First-principles data

When the aqueous HO2⁻ etch step that breaks the Zr-O bond of the ZrO2 model cluster Zr(OH)3-OZr(OH)3 but not the etchant's O-O bond (3 extra explicit H2O, [etchant] = 1 M, incoming ligand coordinates to the metal first) is calculated with LC-ωPBE-D3(BJ)/SMD//B3LYP-D4 (remark: this method missed its lab check; the metal has fewer neighbors than in many solids, so may react far more easily than its film; the metal may hold too few waters; ωB97M-V's barriers on metals are below measured ones; forms with a further bridge, which can be much lower, were left out), the Gibbs free energy barrier at 25 °C (largest rise from the reactants or any preceding minimum) is 52.3 kJ mol⁻¹ and the base-10 logarithm of the per-bond Eyring rate in s⁻¹ at 25 °C and an etchant concentration of 1 mol L⁻¹ is 3.6.

When the cleavage of the Ge–Si bond by aqueous HF2⁻ in the Ge(OH)3-SiH3 cluster model of SiGe (explicit solvation by 3 further H2O, 1 mol dm⁻³ etchant, by an associative mechanism) is calculated with r2SCAN-D4/SMD//B3LYP-D4 (remark: this method missed its lab check; ωB97M-V's barriers for Ge and SiGe are far above those from measured etch rates), the Gibbs free energy barrier at 25 °C (largest rise from the reactants or any preceding minimum) is 137.4 kJ mol⁻¹ and the base-10 logarithm of the per-bond Eyring rate in s⁻¹ at 25 °C and an etchant concentration of 1 mol L⁻¹ is -11.3.

When the NH3-aided aqueous reaction of water with the GaP model cluster Ga(OH)2(H2O)-PH2 that breaks the Ga–P bond (microsolvated by 3 additional H2O, c(etchant) = 1 mol/L, bond hydrolysis) is calculated with ωB97M-V/SMD//B3LYP-D4 (remark: this method missed its lab check; the metal has fewer neighbors than in many solids, so may react far more easily than its film; the metal may hold too few waters; ωB97M-V's barriers on metals are below measured ones), the Gibbs free energy barrier at 25 °C (largest rise from the reactants or any preceding minimum) is 79.5 kJ mol⁻¹ and the base-10 logarithm of the per-bond Eyring rate in s⁻¹ at 25 °C and an etchant concentration of 1 mol L⁻¹ is -1.1.

We ran ωB97M-V/C-PCM//B3LYP-D4 on Si-Si oxidation in Si(OH)3-SiH3 (Si cluster model) by aqueous H2O2 + HF (3 further explicit waters, etchant at 1 mol/L, its parts already together, an alternative to the lowest path found, multistep oxidation) (remark: this method missed its lab check) and found that its Gibbs free energy barrier at 25 °C (largest rise from the reactants or any preceding minimum) is 104.1 kJ mol⁻¹.

We ran PBE0-D3(BJ)/SMD//B3LYP-D4 on the aqueous cleavage of the Si-O bond of Si(OH)3-OB(OH)2 (a cluster model of borosilicate glass) by water (3 further explicit waters, in pure water, associative path) (remark: this method missed its lab check) and found that its Gibbs free energy barrier at 25 °C (largest rise from the reactants or any preceding minimum) is 72.1 kJ mol⁻¹ and its per-bond log10 TST rate (rate in s⁻¹) in water alone at T = 25 °C is 0.2.

When the aqueous cleavage of the Si-H bond of Si(OSiH3)3-H (a cluster model of silicon's native oxide) by water (helped by H3PO4) (explicit solvation by 3 further H2O, 1 mol dm⁻³ etchant, by an associative mechanism) is calculated with ωB97M-V/C-PCM//B3LYP-D4 (remark: this method missed its lab check), the Gibbs free energy barrier at 25 °C (largest rise from the reactants or any preceding minimum) is 112.8 kJ mol⁻¹ and the base-10 logarithm of the per-bond Eyring rate in s⁻¹ at 25 °C and an etchant concentration of 1 mol L⁻¹ is -7.0.

When H2O2-mediated cleavage of the Sn–N bond in aqueous solution (O–O bond preserved, oxidised tin nitride surface modelled as a Sn(OH)3-NHSn(OH)3 cluster) (alternative path (not the lowest found) with the incoming ligand adding to the metal first, 3 extra explicit waters, 1 M etchant) is calculated with ωB97M-V/SMD//B3LYP-D4 (remark: this method missed its lab check; the metal has fewer neighbors than in many solids, so may react far more easily than its film; the metal may hold too few waters; ωB97M-V's barriers on metals are below measured ones; forms with a further bridge, which can be much lower, were left out), the Gibbs free energy barrier at 25 °C (largest rise from the reactants or any preceding minimum) is 120.4 kJ mol⁻¹.

When the Si-Si bond oxidation step in aqueous H2O2 for SiH2-Si on a (100)-like edge of a ten-atom cage cluster cut from bulk Si and terminated with H (multistep oxidation in 1 M etchant with 3 extra explicit solvent waters) is calculated with r2SCAN-D4/SMD//B3LYP-D4 (remark: this method missed its lab check; a lower path may exist), the Gibbs free energy barrier at 25 °C (largest rise from the reactants or any preceding minimum) is 102.0 kJ mol⁻¹ and the base-10 logarithm of the per-bond Eyring rate in s⁻¹ at 25 °C and an etchant concentration of 1 mol L⁻¹ is -5.1.

We ran ωB97M-V/C-PCM//B3LYP-D4 on the aqueous cleavage of the Sn-O bond of Sn(OH)3-OGa(OH)2(H2O) (a cluster model of an oxide of In, Ga, Zn or Sn, such as IGZO or ITO) by H3PO4 (3 further explicit waters, etchant at 1 mol/L, a second alternative to the lowest path found, a path on which the metal first binds the new group) (remark: this method missed its lab check; the metal has fewer neighbors than in many solids, so may react far more easily than its film; the metal may hold too few waters; ωB97M-V's barriers on metals are below measured ones; forms with a further bridge, which can be much lower, were left out) and found that its Gibbs free energy barrier at 25 °C (largest rise from the reactants or any preceding minimum) is 92.0 kJ mol⁻¹.

When the aqueous cleavage of the Si-N bond of Si(NHSiH3)3-NH2 (a cluster model of silicon nitride) by water (helped by F⁻) (3 further explicit waters, etchant at 1 mol/L, associative path) is calculated with LC-ωPBE-D3(BJ)/SMD//B3LYP-D4 (remark: this method missed its lab check; ωB97M-V's Si-N barriers are far below those from measured etch rates), the Gibbs free energy barrier at 25 °C (largest rise from the reactants or any preceding minimum) is 104.6 kJ mol⁻¹ and the base-10 logarithm of the per-bond Eyring rate in s⁻¹ at 25 °C and an etchant concentration of 1 mol L⁻¹ is -5.5.

When the aqueous reaction Si(OH)2NH(SiH2NH)2 (ring cluster model of silicon nitride) + H3O⁺ with acid hydrolysis of the Si–N bond at Si(OH)2-NH (etchant conc. 1 M, 3 added explicit waters, 2nd alternate to the lowest path located, associative type) is calculated with LC-ωPBE-D3(BJ)/SMD//B3LYP-D4 (remark: this method missed its lab check; ωB97M-V's Si-N barriers are far below those from measured etch rates), the Gibbs free energy barrier at 25 °C (largest rise from the reactants or any preceding minimum) is 49.5 kJ mol⁻¹.

When aqueous-phase scission of the germanium–silicon bond in GeH(SiH3)(OH)-SiH3 (a molecular model for SiGe) by the F⁻ ion (explicit solvation by 3 extra waters, 1 molar etchant, direct channel, not via an adduct) is calculated with r2SCAN-D4/SMD//B3LYP-D4 (remark: this method missed its lab check; ωB97M-V's barriers for Ge and SiGe are far above those from measured etch rates), the Gibbs free energy barrier at 25 °C (largest rise from the reactants or any preceding minimum) is 134.8 kJ mol⁻¹ and the base-10 logarithm of the per-bond Eyring rate in s⁻¹ at 25 °C and an etchant concentration of 1 mol L⁻¹ is -10.8.

We ran LC-ωPBE-D3(BJ)/SMD//B3LYP-D4 on the aqueous cleavage of the Si-O bond of SiF3-OSiH3 (a cluster model of SiO2) by H2PO4⁻ (3 further explicit waters, etchant at 1 mol/L, an alternative to the lowest path found, associative path) (remark: this method missed its lab check) and found that its Gibbs free energy barrier at 25 °C (largest rise from the reactants or any preceding minimum) is 35.1 kJ mol⁻¹.

We ran ωB97M-V/SMD//B3LYP-D4 on the aqueous Si(OH)3-OSi(OH)3 + HF + H3O⁺ reaction (Si–O cleavage, SiO2 cluster model) (3 extra explicit H2O, [preassociated etchant] = 1 M, associative mechanism) (remark: this method missed its lab check) and found that its Gibbs free energy barrier at 25 °C (largest rise from the reactants or any preceding minimum) is 58.0 kJ mol⁻¹ and its log₁₀(k_TST/s⁻¹) per bond (25 °C, [preassociated etchant] = 1 M) is 2.6.

We ran ωB97M-V/C-PCM//B3LYP-D4 on the aqueous cleavage of the Si-Sb bond of SiH2(OH)-SbH2 (a cluster model of antimony-doped silicon) by OH⁻ (explicit solvation by 3 further H2O, 1 mol dm⁻³ etchant, by an associative mechanism) (remark: this method missed its lab check) and found that its Gibbs free energy barrier at 25 °C (largest rise from the reactants or any preceding minimum) is 51.3 kJ mol⁻¹ and its base-10 logarithm of the per-bond Eyring rate in s⁻¹ at 25 °C and an etchant concentration of 1 mol L⁻¹ is 3.8.

When the reaction of aqueous NH3 with Si(SiH3)3-H (a cluster model of silicon) that breaks the Si-H bond (explicit solvation by 3 extra waters, 1 molar etchant, direct channel, not via an adduct) is calculated with r2SCAN-D4/SMD//B3LYP-D4 (remark: this method missed its lab check), the Gibbs free energy barrier at 25 °C (largest rise from the reactants or any preceding minimum) is 157.7 kJ mol⁻¹ and the base-10 logarithm of the per-bond Eyring rate in s⁻¹ at 25 °C and an etchant concentration of 1 mol L⁻¹ is -14.8.

We ran r2SCAN-D4/SMD//B3LYP-D4 on the H2SO4-aided aqueous reaction of water with the SiO2 model cluster Si(OH)3-OSi(OH)3 that breaks the Si–O bond (3 extra explicit H2O, [preassociated etchant] = 1 M, associative mechanism) (remark: this method missed its lab check) and found that its Gibbs free energy barrier at 25 °C (largest rise from the reactants or any preceding minimum) is 71.6 kJ mol⁻¹ and its log₁₀(k_TST/s⁻¹) per bond (25 °C, [preassociated etchant] = 1 M) is 0.3.

When Si-Si oxidation in the SiH2(OH)-SiH2OH silicon cluster model by H2O2(aq) (alternative path (not the lowest found) via multi-step oxidation, 3 extra explicit waters, 1 M etchant) is calculated with ωB97M-V/C-PCM//B3LYP-D4 (remark: this method missed its lab check), the Gibbs free energy barrier at 25 °C (largest rise from the reactants or any preceding minimum) is 91.7 kJ mol⁻¹.

We ran LC-ωPBE-D3(BJ)/SMD//B3LYP-D4 on Ge–Si bond oxidation by aqueous H2O2/NH3 in the GeH2(SiH3)-SiH3 cluster model of SiGe (3 further explicit waters, etchant at 1 mol/L, its parts already together, an alternative to the lowest path found, multistep oxidation) (remark: this method missed its lab check; ωB97M-V's barriers for Ge and SiGe are far above those from measured etch rates) and found that its Gibbs free energy barrier at 25 °C (largest rise from the reactants or any preceding minimum) is 104.1 kJ mol⁻¹.

We ran ωB97M-V/C-PCM//B3LYP-D4 on the aqueous cleavage of the Si-O bond of Si(CH3)3-OH (a cluster model of a low-k organosilicate) by H3PO4 (3 further explicit waters, etchant at 1 mol/L, direct path with no adduct) (remark: this method missed its lab check; a structure keeps a stray imaginary mode) and found that its Gibbs free energy barrier at 25 °C (largest rise from the reactants or any preceding minimum) is 99.9 kJ mol⁻¹ and its base-10 logarithm of the per-bond Eyring rate in s⁻¹ at 25 °C and an etchant concentration of 1 mol L⁻¹ is -4.7.

When the aqueous cleavage of the Si-N bond of Si(OH)3-N(SiH3)2 (a cluster model of silicon nitride) by H3PO4 (3 further explicit waters, etchant at 1 mol/L, associative path) is calculated with ωB97M-V/SMD//B3LYP-D4 (remark: this method missed its lab check; ωB97M-V's Si-N barriers are far below those from measured etch rates), the Gibbs free energy barrier at 25 °C (largest rise from the reactants or any preceding minimum) is 72.1 kJ mol⁻¹, the base-10 logarithm of the per-bond Eyring rate in s⁻¹ at 25 °C and an etchant concentration of 1 mol L⁻¹ is 0.2 and the Eyring log(k2/M⁻¹ s⁻¹) per bond at 25 °C and infinite dilution is 0.2.

We ran PBE0-D3(BJ)/SMD//B3LYP-D4 on the solution-phase oxidation by HO2⁻ of the Ge–Si linkage in Ge(SiH3)2(OH)–SiH3 (a cluster mimicking SiGe, with water as solvent) (alternative path (not the lowest found) via multi-step oxidation, 3 extra explicit waters, 1 M etchant) (remark: this method missed its lab check; ωB97M-V's barriers for Ge and SiGe are far above those from measured etch rates) and found that its Gibbs free energy barrier at 25 °C (largest rise from the reactants or any preceding minimum) is 27.9 kJ mol⁻¹.

When the NH3-assisted Si(NHSiH3)2(OH)-NHSiH3 + H2O reaction (aqueous Si–N cleavage, silicon nitride cluster model) (3 added explicit waters, c(etchant) = 1 mol/L, associative path instead of the lowest path located) is calculated with LC-ωPBE-D3(BJ)/SMD//B3LYP-D4 (remark: this method missed its lab check; ωB97M-V's Si-N barriers are far below those from measured etch rates), the Gibbs free energy barrier at 25 °C (largest rise from the reactants or any preceding minimum) is 69.9 kJ mol⁻¹.

We ran LC-ωPBE-D3(BJ)/SMD//B3LYP-D4 on the aqueous reaction of the OH⁻ anion with Zn(OH)(H2O)2-OZn(OH)(H2O)2 (a model cluster for oxides of In, Ga, Zn or Sn, including IGZO and ITO) that breaks the Zn-O bond (microsolvated by 3 additional H2O, c(etchant) = 1 mol/L, bond hydrolysis) (remark: this method missed its lab check; the metal has fewer neighbors than in many solids, so may react far more easily than its film; the metal may hold too few waters; ωB97M-V's barriers on metals are below measured ones; forms with a further bridge, which can be much lower, were left out) and found that its Gibbs free energy barrier at 25 °C (largest rise from the reactants or any preceding minimum) is 45.4 kJ mol⁻¹ and its base-10 logarithm of the per-bond Eyring rate in s⁻¹ at 25 °C and an etchant concentration of 1 mol L⁻¹ is 4.8.

When the aqueous cleavage of the Si-N bond of SiF3-N(SiH3)2 (a cluster model of silicon nitride) by OH⁻ with N(CH3)4⁺ (3 further explicit waters, etchant at 1 mol/L, its parts already together, associative path) is calculated with ωB97M-V/C-PCM//B3LYP-D4 (remark: this method missed its lab check; ωB97M-V's Si-N barriers are far below those from measured etch rates), the Gibbs free energy barrier at 25 °C (largest rise from the reactants or any preceding minimum) is 87.9 kJ mol⁻¹ and the log₁₀(k_TST/s⁻¹) per bond (25 °C, [preassociated etchant] = 1 M) is -2.6.

When aqueous acid attack by H3O⁺ on cluster-modeled SiGe (SiH2(GeH3)-GeH3) with hydrolytic Si-Ge bond rupture (explicit solvation by 3 extra waters, 1 molar etchant, direct channel, not via an adduct) is calculated with PBE0-D3(BJ)/SMD//B3LYP-D4 (remark: this method missed its lab check; probably too high, as the hydronium must stay beside the bond; ωB97M-V's barriers for Ge and SiGe are far above those from measured etch rates), the Gibbs free energy barrier at 25 °C (largest rise from the reactants or any preceding minimum) is 163.1 kJ mol⁻¹ and the base-10 logarithm of the per-bond Eyring rate in s⁻¹ at 25 °C and an etchant concentration of 1 mol L⁻¹ is -15.8.

We ran PBE0-D3(BJ)/SMD//B3LYP-D4 on the aqueous oxidation of the Ge-Sn bond of GeF3-SnH3 (a cluster model of GeSn) by peracetic acid (3 further explicit waters, etchant at 1 mol/L, an alternative to the lowest path found, multistep oxidation) (remark: this method missed its lab check; rough, as a constrained structure stands in for a saddle) and found that its Gibbs free energy barrier at 25 °C (largest rise from the reactants or any preceding minimum) is 74.9 kJ mol⁻¹.

When Si–Si bond scission by HF2⁻ in water for the silicon model cluster Si(OH)3–SiH3 (3 added explicit waters, c(etchant) = 1 mol/L, associative path instead of the lowest path located) is calculated with ωB97M-V/SMD//B3LYP-D4 (remark: this method missed its lab check), the Gibbs free energy barrier at 25 °C (largest rise from the reactants or any preceding minimum) is 55.5 kJ mol⁻¹.

When the aqueous cleavage of the Sn-O bond of Sn(OH)3-OGa(OH)2(H2O) (a cluster model of an oxide of In, Ga, Zn or Sn, such as IGZO or ITO) by HCl (route starting with metal binding of the new group, in 1 M pre-associated etchant with 3 extra explicit solvent waters) is calculated with ωB97M-V/C-PCM//B3LYP-D4 (remark: this method missed its lab check; the metal has fewer neighbors than in many solids, so may react far more easily than its film; the metal may hold too few waters; ωB97M-V's barriers on metals are below measured ones; forms with a further bridge, which can be much lower, were left out), the Gibbs free energy barrier at 25 °C (largest rise from the reactants or any preceding minimum) is 58.9 kJ mol⁻¹ and the log₁₀(k_TST/s⁻¹) per bond (25 °C, [preassociated etchant] = 1 M) is 2.5.

We ran PBE0-D3(BJ)/SMD//B3LYP-D4 on Si-N bond scission by aqueous NH3 in SiF3-NHSiH3 (a model cluster for Si3N4) (explicit solvation by 3 further H2O, 1 mol dm⁻³ etchant, by an associative mechanism) (remark: this method missed its lab check; ωB97M-V's Si-N barriers are far below those from measured etch rates) and found that its Gibbs free energy barrier at 25 °C (largest rise from the reactants or any preceding minimum) is 54.6 kJ mol⁻¹ and its base-10 logarithm of the per-bond Eyring rate in s⁻¹ at 25 °C and an etchant concentration of 1 mol L⁻¹ is 3.2.

When HF attack on a Ga(OH)2(H2O)-NHGa(OH)2(H2O) cluster representing GaN with Ga–N bond rupture in aqueous medium (3 extra explicit H2O, [etchant] = 1 M, incoming ligand coordinates to the metal first) is calculated with PBE0-D3(BJ)/SMD//B3LYP-D4 (remark: this method missed its lab check; the metal has fewer neighbors than in many solids, so may react far more easily than its film; the metal may hold too few waters; ωB97M-V's barriers on metals are below measured ones; forms with a further bridge, which can be much lower, were left out), the Gibbs free energy barrier at 25 °C (largest rise from the reactants or any preceding minimum) is 45.4 kJ mol⁻¹ and the base-10 logarithm of the per-bond Eyring rate in s⁻¹ at 25 °C and an etchant concentration of 1 mol L⁻¹ is 4.8.

When the aqueous cleavage of the Si-N bond of Si(NH2)3-NHSiH3 (a cluster model of silicon nitride) by acid hydrolysis with H3O⁺ (3 further explicit waters, etchant at 1 mol/L, a second alternative to the lowest path found, associative path) is calculated with DLPNO-CCSD(T)/CBS//B3LYP-D4 plus ωB97M-V/SMD solvation (remark: this method missed its lab check; ωB97M-V's Si-N barriers are far below those from measured etch rates), the Gibbs free energy barrier at 25 °C (largest rise from the reactants or any preceding minimum) is 82.0 kJ mol⁻¹.